{"formula": "tetragonal Ni2LaGeSb(1 0 2) slab", "sg": "P4/nmm", "case": "no spin", "xc": "r2SCAN", "surface energy per unit area [J/m2]": 1.18}
{"formula": "face-centered cubic Cd(1 1 1) slab", "measured": "Cd (phase not stated): mean surface energy 0.675 J/m² (563 to 573 K)", "xc": "r²SCAN+rVV10", "surface energy per unit area [J/m2]": 0.55}
{"formula": "CuSO4", "sg": "Pnma", "case": "(021) surface", "xc": "r2SCAN", "surface energy per unit area [J/m2]": 0.50}
{"formula": "MnP-type PtGe", "sg": "Pnma", "case": "(101) surface", "xc": "r2SCAN", "surface energy per unit area [J/m2]": 1.16}